Relaxed structures from a DFT study of Te on Ag's site at the coherent twin boundary on (111) in Ag (Fm-3m)

They can include metastable forms, forms that only their symmetry keeps from distorting, and reference structures, such as a clean host or a free molecule. Many lattices were held, and may come from another functional. Learned potentials proposed many of the starting structures, and made any amorphous part.

A periodic cell with the fault and a point defect at one site (167 Ag and 1 Te atoms), relaxed in r2SCAN:
168
Lattice="8.7106 -5.0291 0 0 10.0582 0 0 0 33.2291" pbc="T T T"
Ag 5.799 -3.348 2.323
Ag 1.455 -0.84 2.323
Ag 4.356 -0.836 2.332
Ag 7.257 -0.838 2.332
Ag 0 1.68 2.323
Ag 2.912 1.681 2.323
Ag 5.808 1.675 2.332
Ag 1.454 4.191 2.332
Ag 4.355 4.193 2.332
Ag 7.256 4.189 2.323
Ag 0 6.696 2.323
Ag 2.902 6.704 2.332
Ag 7.224 -4.171 4.652
Ag 2.912 -1.681 4.706
Ag 5.802 -1.672 4.705
Ag 4.362 0.84 4.705
Ag 7.257 0.832 4.705
Ag 1.487 0.858 4.652
Ag 5.799 3.348 4.706
Ag 0 3.362 4.706
Ag 2.909 3.357 4.705
Ag 1.453 5.861 4.705
Ag 4.349 5.869 4.705
Ag 0 8.341 4.652
Ag 4.349 -2.511 7.103
Ag 7.215 -2.455 7.103
Te 0 0 7.103
Ag 2.976 0.008 7.103
Ag 5.807 0 7.103
Ag 7.229 2.447 7.103
Ag 4.362 2.518 7.103
Ag 1.495 2.574 7.103
Ag 0 5.021 7.103
Ag 2.904 5.029 7.103
Ag 5.734 5.037 7.103
Ag 1.481 7.476 7.103
Ag 2.912 -1.681 9.499
Ag 5.802 -1.672 9.5
Ag 4.362 0.84 9.5
Ag 7.257 0.832 9.5
Ag 5.799 3.348 9.499
Ag 0 3.362 9.499
Ag 2.909 3.357 9.5
Ag 1.453 5.861 9.5
Ag 4.349 5.869 9.5
Ag 7.224 -4.171 9.553
Ag 1.487 0.858 9.553
Ag 0 8.341 9.553
Ag 5.799 -3.348 11.882
Ag 1.455 -0.84 11.882
Ag 4.356 -0.836 11.873
Ag 7.257 -0.838 11.873
Ag 0 1.68 11.882
Ag 2.912 1.681 11.882
Ag 5.808 1.675 11.873
Ag 1.454 4.191 11.873
Ag 4.355 4.193 11.873
Ag 7.256 4.189 11.882
Ag 0 6.696 11.882
Ag 2.902 6.704 11.873
Ag 4.354 -2.514 14.24
Ag 7.259 -2.515 14.245
Ag 0 0 14.249
Ag 2.903 0.001 14.245
Ag 5.807 0 14.243
Ag 1.452 2.514 14.245
Ag 4.357 2.515 14.24
Ag 7.26 2.515 14.245
Ag 0 5.028 14.24
Ag 2.904 5.029 14.243
Ag 5.808 5.03 14.245
Ag 1.451 7.544 14.245
Ag 7.259 -4.191 16.614
Ag 2.903 -1.676 16.611
Ag 5.806 -1.676 16.61
Ag 1.452 0.838 16.614
Ag 4.356 0.839 16.61
Ag 7.259 0.837 16.61
Ag 0 3.352 16.611
Ag 2.905 3.353 16.61
Ag 5.808 3.353 16.611
Ag 1.451 5.866 16.61
Ag 4.355 5.868 16.61
Ag 0 8.382 16.614
Ag 5.807 -3.352 18.98
Ag 1.452 -0.838 18.98
Ag 4.355 -0.836 18.979
Ag 7.257 -0.839 18.979
Ag 0 1.676 18.98
Ag 2.904 1.677 18.98
Ag 5.809 1.676 18.979
Ag 1.453 4.19 18.979
Ag 4.356 4.193 18.979
Ag 7.259 4.191 18.98
Ag 0 6.705 18.98
Ag 2.902 6.705 18.979
Ag 4.355 -2.514 21.345
Ag 7.259 -2.516 21.346
Ag 0 0 21.348
Ag 2.902 0 21.346
Ag 5.807 0 21.346
Ag 1.451 2.513 21.346
Ag 4.356 2.515 21.345
Ag 7.26 2.516 21.346
Ag 0 5.028 21.345
Ag 2.904 5.029 21.346
Ag 5.808 5.029 21.346
Ag 1.451 7.545 21.346
Ag 7.259 -4.191 23.717
Ag 2.902 -1.676 23.717
Ag 5.808 -1.676 23.717
Ag 1.452 0.838 23.717
Ag 4.355 0.837 23.717
Ag 7.258 0.839 23.717
Ag 0 3.351 23.717
Ag 2.902 3.353 23.717
Ag 5.809 3.354 23.717
Ag 1.452 5.868 23.717
Ag 4.356 5.866 23.717
Ag 0 8.381 23.717
Ag 4.355 -2.514 26.089
Ag 7.259 -2.516 26.088
Ag 0 0 26.086
Ag 2.902 0 26.088
Ag 5.807 0 26.088
Ag 1.451 2.513 26.088
Ag 4.356 2.515 26.089
Ag 7.26 2.516 26.088
Ag 0 5.028 26.089
Ag 2.904 5.029 26.088
Ag 5.808 5.029 26.088
Ag 1.451 7.545 26.088
Ag 5.807 -3.352 28.454
Ag 1.452 -0.838 28.454
Ag 4.355 -0.836 28.455
Ag 7.257 -0.839 28.455
Ag 0 1.676 28.454
Ag 2.904 1.677 28.454
Ag 5.809 1.676 28.455
Ag 1.453 4.19 28.455
Ag 4.356 4.193 28.455
Ag 7.259 4.191 28.454
Ag 0 6.705 28.454
Ag 2.902 6.705 28.455
Ag 7.259 -4.191 30.82
Ag 2.903 -1.676 30.823
Ag 5.806 -1.676 30.824
Ag 1.452 0.838 30.82
Ag 4.356 0.839 30.824
Ag 7.259 0.837 30.824
Ag 0 3.352 30.823
Ag 2.905 3.353 30.824
Ag 5.808 3.353 30.823
Ag 1.451 5.866 30.824
Ag 4.355 5.868 30.824
Ag 0 8.382 30.82
Ag 4.354 -2.514 33.194
Ag 7.259 -2.515 33.189
Ag 0 0 33.185
Ag 2.903 0.001 33.189
Ag 5.807 0 33.191
Ag 1.452 2.514 33.189
Ag 4.357 2.515 33.194
Ag 7.26 2.515 33.189
Ag 0 5.028 33.194
Ag 2.904 5.029 33.191
Ag 5.808 5.03 33.189
Ag 1.451 7.544 33.189

A periodic cell with the fault and a point defect at one site (167 Ag and 1 Te atoms), relaxed in r2SCAN:
168
Lattice="8.7106 -5.0291 0 0 10.0582 0 0 0 33.2291" pbc="T T T"
Ag 8.675 -3.332 2.28
Ag 4.366 -0.844 2.33
Ag 7.256 -0.834 2.336
Ag 2.939 1.697 2.28
Ag 5.812 1.677 2.336
Ag 8.708 1.671 2.336
Ag 1.452 4.203 2.33
Ag 4.358 4.195 2.336
Ag 7.248 4.185 2.33
Ag 2.906 6.701 2.336
Ag 5.802 6.706 2.336
Ag 1.452 9.179 2.28
Ag 5.807 -1.676 4.726
Ag 8.675 -1.616 4.727
Te 1.452 0.838 4.731
Ag 4.426 0.839 4.727
Ag 7.259 0.838 4.726
Ag 8.676 3.292 4.727
Ag 2.939 3.413 4.727
Ag 5.807 3.353 4.726
Ag 1.452 5.867 4.726
Ag 4.355 5.867 4.726
Ag 7.189 5.868 4.727
Ag 2.938 8.321 4.727
Ag 7.246 -2.507 7.129
Ag 5.813 0 7.12
Ag 8.708 0.005 7.12
Ag 4.368 2.522 7.129
Ag 7.256 2.51 7.12
Ag 2.906 5.034 7.12
Ag 5.802 5.029 7.12
Ag 1.452 7.529 7.129
Ag 4.358 7.539 7.12
Ag 2.94 -0.021 7.177
Ag 1.452 2.557 7.177
Ag 8.674 5.008 7.177
Ag 7.254 -4.186 9.504
Ag 5.802 -1.673 9.506
Ag 8.704 -1.675 9.504
Ag 1.452 0.838 9.505
Ag 4.36 0.843 9.504
Ag 7.259 0.838 9.499
Ag 2.91 3.354 9.504
Ag 5.812 3.356 9.506
Ag 1.452 5.861 9.506
Ag 4.355 5.867 9.499
Ag 0.002 8.376 9.504
Ag 2.902 8.376 9.504
Ag 5.808 -3.352 11.869
Ag 1.452 -0.837 11.872
Ag 4.354 -0.837 11.87
Ag 7.259 -0.839 11.869
Ag 0.001 1.676 11.872
Ag 2.903 1.676 11.872
Ag 5.806 1.677 11.869
Ag 1.452 4.189 11.87
Ag 4.355 4.19 11.869
Ag 7.26 4.192 11.87
Ag 0.001 6.706 11.869
Ag 2.903 6.706 11.869
Ag 4.356 -2.515 14.236
Ag 7.259 -2.515 14.239
Ag 0.001 0.001 14.24
Ag 2.903 0.001 14.24
Ag 5.807 0 14.236
Ag 1.452 2.513 14.24
Ag 4.355 2.514 14.239
Ag 7.258 2.515 14.236
Ag 0 5.029 14.236
Ag 2.903 5.029 14.236
Ag 5.807 5.029 14.236
Ag 1.452 7.544 14.239
Ag 7.258 -4.191 16.606
Ag 2.904 -1.677 16.606
Ag 5.807 -1.676 16.606
Ag 1.452 0.838 16.609
Ag 4.356 0.838 16.606
Ag 7.259 0.838 16.603
Ag 0 3.353 16.606
Ag 2.904 3.353 16.606
Ag 5.807 3.353 16.606
Ag 1.452 5.867 16.606
Ag 4.355 5.867 16.603
Ag 0 8.381 16.606
Ag 5.807 -3.353 18.973
Ag 1.452 -0.838 18.974
Ag 4.354 -0.837 18.974
Ag 7.259 -0.838 18.973
Ag 0 1.676 18.974
Ag 2.903 1.676 18.974
Ag 5.807 1.676 18.973
Ag 1.452 4.189 18.974
Ag 4.355 4.191 18.973
Ag 7.261 4.192 18.974
Ag -0.001 6.706 18.973
Ag 2.904 6.706 18.973
Ag 4.354 -2.515 21.341
Ag 7.259 -2.515 21.34
Ag 0 0 21.34
Ag 2.903 0 21.34
Ag 5.807 0.001 21.341
Ag 1.452 2.514 21.34
Ag 4.355 2.515 21.34
Ag 7.26 2.515 21.341
Ag -0.001 5.028 21.341
Ag 2.904 5.028 21.341
Ag 5.808 5.03 21.341
Ag 1.452 7.544 21.34
Ag 7.26 -4.191 23.712
Ag 2.903 -1.675 23.712
Ag 5.807 -1.676 23.714
Ag 1.452 0.838 23.711
Ag 4.354 0.838 23.712
Ag 7.259 0.838 23.713
Ag 0.001 3.351 23.712
Ag 2.903 3.351 23.712
Ag 5.807 3.353 23.714
Ag 1.452 5.867 23.714
Ag 4.355 5.867 23.713
Ag 0.001 8.383 23.712
Ag 7.259 -2.515 26.083
Ag 0 0 26.083
Ag 2.903 0 26.083
Ag 5.807 0.002 26.084
Ag 8.709 -0.001 26.084
Ag 1.452 2.514 26.083
Ag 4.355 2.515 26.083
Ag 7.261 2.514 26.084
Ag 2.905 5.028 26.084
Ag 5.807 5.031 26.084
Ag 1.452 7.544 26.083
Ag 4.354 7.543 26.084
Ag 1.452 -0.839 28.449
Ag 0 1.677 28.449
Ag 2.904 1.677 28.449
Ag 5.807 -3.352 28.453
Ag 4.355 -0.838 28.451
Ag 7.258 -0.838 28.453
Ag 5.808 1.677 28.453
Ag 1.452 4.19 28.451
Ag 4.356 4.191 28.453
Ag 7.259 4.191 28.451
Ag 0.001 6.705 28.453
Ag 2.903 6.705 28.453
Ag 7.259 -4.19 30.818
Ag 2.903 -1.676 30.818
Ag 5.805 -1.675 30.823
Ag 1.452 0.838 30.814
Ag 4.355 0.839 30.818
Ag 7.259 0.838 30.819
Ag 0 3.352 30.818
Ag 2.904 3.352 30.818
Ag 5.809 3.354 30.823
Ag 1.452 5.865 30.823
Ag 4.355 5.867 30.819
Ag 0.001 8.382 30.818
Ag 7.25 -2.51 33.18
Ag 2.906 -0.001 33.18
Ag 5.809 0.002 33.19
Ag 8.708 0 33.19
Ag 1.452 2.517 33.18
Ag 4.364 2.519 33.18
Ag 7.26 2.512 33.19
Ag 2.906 5.029 33.19
Ag 5.806 5.031 33.19
Ag 8.708 5.028 33.18
Ag 1.452 7.534 33.18
Ag 4.354 7.541 33.19

A periodic cell with the fault and a point defect at one site (167 Ag and 1 Te atoms), relaxed in r2SCAN:
168
Lattice="8.7106 -5.0291 0 0 10.0582 0 0 0 33.2291" pbc="T T T"
Ag 5.807 -3.353 2.354
Ag 8.64 -3.353 2.354
Ag 4.39 -0.899 2.354
Ag 7.259 -0.838 2.354
Te 2.904 1.676 2.354
Ag 5.877 1.676 2.354
Ag 7.259 4.191 2.354
Ag 1.417 4.252 2.354
Ag 4.391 4.252 2.354
Ag 0 6.705 2.354
Ag 2.904 6.705 2.354
Ag 1.417 9.159 2.354
Ag 5.81 -1.681 4.744
Ag 7.264 0.838 4.744
Ag 8.708 3.348 4.744
Ag 1.449 5.872 4.744
Ag 4.358 5.872 4.744
Ag 7.253 5.867 4.744
Ag 8.7 -1.67 4.751
Ag 1.415 0.817 4.802
Ag 4.392 0.817 4.802
Ag 2.904 3.395 4.802
Ag 5.818 3.359 4.751
Ag 2.904 8.369 4.751
Ag 4.358 -2.515 7.124
Ag 7.257 -2.516 7.124
Ag 2.904 -0.003 7.133
Ag 5.816 -0.005 7.134
Ag 1.449 2.516 7.133
Ag 4.358 2.516 7.133
Ag 7.261 2.513 7.124
Ag 0.001 5.032 7.124
Ag 2.904 5.039 7.134
Ag 5.807 5.032 7.124
Ag 8.702 5.024 7.134
Ag 1.449 7.543 7.124
Ag 7.26 -4.19 9.5
Ag 2.904 -1.677 9.495
Ag 5.806 -1.675 9.5
Ag 1.452 0.839 9.5
Ag 4.355 0.839 9.5
Ag 7.257 0.839 9.5
Ag -0.001 3.353 9.495
Ag 2.904 3.352 9.5
Ag 5.808 3.353 9.495
Ag 1.452 5.866 9.5
Ag 4.355 5.866 9.5
Ag 0.001 8.383 9.5
Ag 5.807 -3.353 11.864
Ag 1.453 -0.837 11.867
Ag 4.354 -0.837 11.867
Ag 7.259 -0.839 11.866
Ag 0.001 1.677 11.867
Ag 2.904 1.676 11.868
Ag 5.806 1.677 11.867
Ag 1.452 4.19 11.867
Ag 4.355 4.19 11.867
Ag 7.258 4.191 11.866
Ag 0 6.705 11.864
Ag 2.904 6.706 11.866
Ag 4.356 -2.515 14.233
Ag 7.258 -2.515 14.233
Ag 0.001 0.001 14.234
Ag 2.904 0.001 14.235
Ag 5.806 0.001 14.234
Ag 1.452 2.514 14.235
Ag 4.355 2.514 14.235
Ag 7.259 2.514 14.233
Ag 0.001 5.03 14.233
Ag 2.904 5.028 14.234
Ag 5.807 5.03 14.233
Ag 1.451 7.544 14.233
Ag 7.259 -4.19 16.6
Ag 2.904 -1.674 16.6
Ag 5.806 -1.677 16.6
Ag 1.452 0.838 16.603
Ag 4.355 0.838 16.603
Ag 7.259 0.839 16.6
Ag 0.002 3.352 16.6
Ag 2.904 3.353 16.603
Ag 5.805 3.352 16.6
Ag 1.451 5.867 16.6
Ag 4.356 5.867 16.6
Ag 0.001 8.381 16.6
Ag 5.807 -3.353 18.969
Ag 1.452 -0.838 18.969
Ag 4.355 -0.838 18.969
Ag 7.259 -0.838 18.969
Ag 0 1.676 18.969
Ag 2.904 1.676 18.969
Ag 5.807 1.676 18.969
Ag 1.452 4.191 18.969
Ag 4.355 4.191 18.969
Ag 7.259 4.191 18.969
Ag 0 6.705 18.969
Ag 2.904 6.706 18.969
Ag 4.356 -2.514 21.337
Ag 7.259 -2.515 21.337
Ag 0.002 0.001 21.336
Ag 2.904 0 21.335
Ag 5.806 0.001 21.336
Ag 1.452 2.514 21.335
Ag 4.355 2.514 21.335
Ag 7.259 2.514 21.337
Ag 0.001 5.029 21.337
Ag 2.904 5.027 21.336
Ag 5.806 5.029 21.337
Ag 1.451 7.544 21.337
Ag 7.259 -4.19 23.708
Ag 2.904 -1.676 23.706
Ag 5.806 -1.677 23.708
Ag 1.452 0.838 23.706
Ag 4.355 0.838 23.706
Ag 7.259 0.84 23.708
Ag 0.001 3.352 23.706
Ag 2.904 3.352 23.706
Ag 5.806 3.352 23.706
Ag 1.45 5.867 23.708
Ag 4.357 5.867 23.708
Ag 0.001 8.381 23.708
Ag 7.258 -2.513 26.08
Ag 0.001 0 26.078
Ag 2.904 0 26.076
Ag 5.806 0 26.078
Ag 8.709 0 26.08
Ag 1.451 2.515 26.076
Ag 4.356 2.515 26.076
Ag 7.259 2.516 26.08
Ag 2.904 5.028 26.078
Ag 5.808 5.029 26.08
Ag 1.453 7.543 26.08
Ag 4.355 7.543 26.08
Ag 5.807 -3.353 28.446
Ag 1.452 -0.838 28.444
Ag 4.355 -0.838 28.444
Ag 7.257 -0.837 28.45
Ag 0 1.677 28.444
Ag 2.904 1.676 28.44
Ag 5.807 1.677 28.444
Ag 1.451 4.19 28.444
Ag 4.356 4.19 28.444
Ag 7.261 4.192 28.45
Ag 0 6.705 28.446
Ag 2.904 6.703 28.45
Ag 7.258 -4.189 30.817
Ag 5.806 -1.678 30.817
Ag 8.702 -1.671 30.807
Ag 1.449 0.837 30.806
Ag 4.358 0.837 30.806
Ag 7.26 0.84 30.817
Ag 2.904 3.356 30.806
Ag 5.816 3.358 30.807
Ag 1.449 5.867 30.817
Ag 4.358 5.867 30.817
Ag 0.001 8.38 30.817
Ag 2.904 8.372 30.807
Ag 2.904 -0.042 33.135
Ag 1.416 2.535 33.135
Ag 4.391 2.535 33.135
Ag 7.253 -2.514 33.191
Ag 5.818 -0.006 33.185
Ag 8.707 0.005 33.191
Ag 7.265 2.515 33.191
Ag 2.904 5.041 33.185
Ag 5.81 5.034 33.191
Ag 8.7 5.023 33.185
Ag 1.449 7.538 33.191
Ag 4.358 7.538 33.191

A periodic cell with the fault and a point defect at one site (167 Ag and 1 Te atoms), relaxed in r2SCAN:
168
Lattice="8.7106 -5.0291 0 0 10.0582 0 0 0 33.2291" pbc="T T T"
Ag 5.797 -3.347 2.379
Ag 1.488 -0.859 2.429
Ag 4.361 -0.839 2.372
Ag 7.257 -0.833 2.372
Ag 0 1.718 2.429
Ag 2.914 1.682 2.379
Ag 5.804 1.672 2.372
Ag 1.454 4.196 2.372
Ag 4.35 4.19 2.372
Ag 7.223 4.17 2.429
Ag 0 6.693 2.379
Ag 2.907 6.701 2.372
Ag 5.808 -1.674 4.747
Ag 4.357 0.836 4.747
Ag 7.256 0.838 4.747
Ag 2.903 3.355 4.747
Ag 1.454 5.867 4.747
Ag 4.354 5.865 4.747
Ag 7.256 -4.189 4.757
Ag 2.912 -1.681 4.757
Ag 1.454 0.84 4.757
Ag 5.798 3.348 4.757
Ag 0 3.363 4.757
Ag 0 8.379 4.757
Ag 4.356 -2.515 7.118
Ag 7.259 -2.515 7.123
Ag 0 0 7.129
Ag 2.903 0 7.123
Ag 5.807 0 7.122
Ag 1.452 2.514 7.123
Ag 4.354 2.514 7.118
Ag 7.259 2.515 7.123
Ag 0 5.03 7.118
Ag 2.904 5.029 7.122
Ag 5.808 5.029 7.123
Ag 1.451 7.544 7.123
Ag 7.259 -4.191 9.496
Ag 2.903 -1.676 9.493
Ag 5.806 -1.676 9.492
Ag 1.452 0.838 9.496
Ag 4.356 0.839 9.492
Ag 7.259 0.837 9.492
Ag 0 3.352 9.493
Ag 2.905 3.353 9.492
Ag 5.808 3.353 9.493
Ag 1.451 5.866 9.492
Ag 4.355 5.868 9.492
Ag 0 8.382 9.496
Ag 5.807 -3.353 11.861
Ag 1.452 -0.838 11.862
Ag 4.355 -0.836 11.861
Ag 7.257 -0.84 11.861
Ag 0 1.676 11.862
Ag 2.904 1.676 11.861
Ag 5.809 1.676 11.861
Ag 1.453 4.19 11.861
Ag 4.356 4.193 11.861
Ag 7.259 4.191 11.862
Ag 0 6.705 11.861
Ag 2.902 6.705 11.861
Ag 4.355 -2.514 14.227
Ag 7.26 -2.516 14.229
Ag 0 0 14.23
Ag 2.902 0 14.229
Ag 5.807 0 14.228
Ag 1.451 2.513 14.229
Ag 4.356 2.515 14.227
Ag 7.26 2.516 14.229
Ag 0 5.029 14.227
Ag 2.904 5.029 14.228
Ag 5.809 5.029 14.229
Ag 1.451 7.545 14.229
Ag 7.259 -4.191 16.596
Ag 2.903 -1.676 16.596
Ag 5.808 -1.676 16.596
Ag 1.452 0.838 16.596
Ag 4.355 0.837 16.596
Ag 7.258 0.839 16.596
Ag 0 3.352 16.596
Ag 2.902 3.353 16.596
Ag 5.808 3.353 16.596
Ag 1.452 5.868 16.596
Ag 4.356 5.866 16.596
Ag 0 8.382 16.596
Ag 5.809 -3.354 18.964
Ag 1.452 -0.838 18.963
Ag 4.356 -0.837 18.964
Ag 7.258 -0.838 18.964
Ag 0 1.676 18.963
Ag 2.901 1.675 18.964
Ag 5.808 1.676 18.964
Ag 1.453 4.191 18.964
Ag 4.355 4.192 18.964
Ag 7.259 4.191 18.963
Ag 0 6.708 18.964
Ag 2.903 6.705 18.964
Ag 4.356 -2.515 21.33
Ag 7.259 -2.514 21.331
Ag 0 0 21.329
Ag 2.904 0 21.331
Ag 5.807 0 21.334
Ag 1.452 2.515 21.331
Ag 4.355 2.514 21.33
Ag 7.258 2.514 21.331
Ag 0 5.03 21.33
Ag 2.904 5.029 21.334
Ag 5.807 5.029 21.331
Ag 1.452 7.543 21.331
Ag 7.259 -4.191 23.7
Ag 2.903 -1.676 23.702
Ag 5.807 -1.677 23.704
Ag 1.452 0.838 23.7
Ag 4.355 0.838 23.704
Ag 7.259 0.838 23.704
Ag 0 3.352 23.702
Ag 2.904 3.353 23.704
Ag 5.807 3.353 23.702
Ag 1.452 5.867 23.704
Ag 4.355 5.867 23.704
Ag 0 8.382 23.7
Ag 4.353 -2.513 26.078
Ag 7.259 -2.515 26.073
Ag 0 0 26.068
Ag 2.903 0 26.073
Ag 5.807 0 26.074
Ag 1.452 2.514 26.073
Ag 4.357 2.516 26.078
Ag 7.259 2.515 26.073
Ag 0 5.027 26.078
Ag 2.904 5.029 26.074
Ag 5.807 5.03 26.073
Ag 1.451 7.544 26.073
Ag 5.798 -3.348 28.435
Ag 1.454 -0.84 28.434
Ag 4.357 -0.836 28.445
Ag 7.256 -0.838 28.445
Ag 0 1.679 28.434
Ag 2.912 1.681 28.435
Ag 5.808 1.674 28.445
Ag 1.454 4.191 28.445
Ag 4.354 4.193 28.445
Ag 7.256 4.189 28.434
Ag 0 6.695 28.435
Ag 2.903 6.703 28.445
Ag 7.223 -4.17 30.763
Ag 2.914 -1.682 30.814
Ag 5.804 -1.672 30.82
Ag 4.361 0.839 30.82
Ag 7.257 0.833 30.82
Ag 1.488 0.859 30.763
Ag 5.797 3.347 30.814
Ag 0 3.365 30.814
Ag 2.907 3.357 30.82
Ag 1.454 5.862 30.82
Ag 4.35 5.868 30.82
Ag 0 8.34 30.763
Ag 4.355 -2.515 33.21
Ag 7.224 -2.454 33.21
Te 0 0 33.211
Ag 2.974 0 33.21
Ag 5.807 0 33.211
Ag 4.355 2.515 33.21
Ag 7.224 2.454 33.21
Ag 1.487 2.575 33.21
Ag 0 5.029 33.21
Ag 2.904 5.029 33.211
Ag 5.737 5.029 33.21
Ag 1.487 7.483 33.21
